DFT results

crystal & functional & remark & result \\
\hline
Pm-3m RbCaF3(110) on R-3m CuInO2(01-12) & r2SCAN+rVV10 with HSE06 band edges & - & valence band offset of RbCaF3 with respect to CuInO2 -4.53 eV; conduction band offset of RbCaF3 with respect to CuInO2 2.50 eV \\
orthorhombic Na2PtO2 (011) on a monoclinic TiS3 (10-1) substrate & r2SCAN+rVV10 with HSE06 band edges & - & valence band offset of Na2PtO2 with respect to TiS3 0.0914 eV; conduction band offset of Na2PtO2 with respect to TiS3 2.19 eV \\
tetragonal PtS (112) on an orthorhombic Ta3N5 (001) substrate & r2SCAN+rVV10 with HSE06 band edges & - & valence band offset of PtS with respect to Ta3N5 0.618 eV; conduction band offset of PtS with respect to Ta3N5 -0.0504 eV \\
tetragonal PbTiO3 (100) on a cubic InSb (110) substrate & r2SCAN+rVV10 with HSE06 band edges & - & valence band offset of PbTiO3 with respect to InSb -1.79 eV; conduction band offset of PbTiO3 with respect to InSb 0.981 eV \\
cubic ZnGa2O4 (110) on a pyrite-type PtAs2 (110) substrate, fit 2 & r2SCAN+rVV10 with HSE06 band edges & - & valence band offset of ZnGa2O4 with respect to PtAs2 -2.62 eV; conduction band offset of ZnGa2O4 with respect to PtAs2 1.09 eV \\
cubic SrO (100) on a cubic AlAs (110) substrate, fit 2 & r2SCAN+rVV10 with HSE06 band edges & - & valence band offset of SrO with respect to AlAs -1.42 eV; conduction band offset of SrO with respect to AlAs 1.38 eV \\
Pmc21 AlGaN2(010) [wurtzite (10-10)] on P-3m1 CaMg2N2(0001) & r2SCAN+rVV10 with HSE06 band edges & - & valence band offset of AlGaN2 with respect to CaMg2N2 -1.26 eV; conduction band offset of AlGaN2 with respect to CaMg2N2 -0.181 eV \\
monoclinic BiVO4 (010) on a trigonal SrSb2O6 (10-12) substrate & r2SCAN+rVV10 with HSE06 band edges & - & valence band offset of BiVO4 with respect to SrSb2O6 0.863 eV; conduction band offset of BiVO4 with respect to SrSb2O6 -0.853 eV \\
P-3m1 CaCd2Sb2(10-11) on I41/a ZrGeO4(103) & r2SCAN+rVV10 with HSE06 band edges & - & valence band offset of CaCd2Sb2 with respect to ZrGeO4 3.30 eV; conduction band offset of CaCd2Sb2 with respect to ZrGeO4 -1.94 eV \\
cubic SnF3 (100) on a half-Heusler HoNiSb (100) substrate & r2SCAN+rVV10 with HSE06 band edges & 4f levels left out & valence band offset of SnF3 with respect to HoNiSb -3.30 eV; conduction band offset of SnF3 with respect to HoNiSb 0.261 eV \\
hexagonal NaO (10-10) on a pyrochlore La2Zr2O7 (110) substrate & r2SCAN+rVV10 with HSE06 band edges & - & valence band offset of NaO with respect to La2Zr2O7 0.391 eV; conduction band offset of NaO with respect to La2Zr2O7 -1.18 eV \\
monoclinic AlNbO4 (001) on a cubic InP (100) substrate & r2SCAN+rVV10 with HSE06 band edges & - & valence band offset of AlNbO4 with respect to InP -4.11 eV; conduction band offset of AlNbO4 with respect to InP -0.381 eV \\